Computed values

Formula	Symmetry	Case	Theory	Remark	Result
beta-Si₃N₄	-	silicon monovacancy, charge -3, spin 1/2, about Cs symmetry, nucleus: N with 3 Si at 1.73 Å, 2.81 Å from the atom with the most spin	DD-PBE0 on HSE06 geometries	-	a_iso(¹⁴N) 1.45 MHz; dipolar hyperfine coupling T of ¹⁴N (A∥ = A_iso + 2T) 0.91 MHz; ¹⁴N NQCC -2.58 MHz; site spin magnetisation (Voronoi-cell integration) 0.013 electrons
wurtzite GaN	P6₃mc	defect pair of a hydrogen interstitial and a gallium monovacancy, charge -1, spin 1/2, about C1 symmetry, nucleus: N with 4 Ga at 1.95 to 1.96 Å, 2.98 Å from the atom with the most spin, the higher in isotropic coupling's size of 2 such	r2SCAN on HSE06 geometries	in a test radical the isotropic part was over 25% off the all-electron value	a_iso(¹⁴N) 5.26 MHz; dipolar hyperfine coupling T of ¹⁴N (A∥ = A_iso + 2T) 2.44 MHz